{"compound": "monoclinic ordered Hf₀.₂₅Ti₀.₇₅O₂", "space_group": "No. 8", "system": "at 20 GPa", "method": "GFN1-xTB (tight binding)", "remark": "doubtful", "cell volume per atom [Å^3/atom]": 9.9}
{"compound": "monoclinic PtHfS₄", "space_group": "No. 10", "method": "PBE+D3(BJ)", "minimum optical phonon frequency ω_min at the Γ point (imaginary modes negative) [cm-1]": -80.73}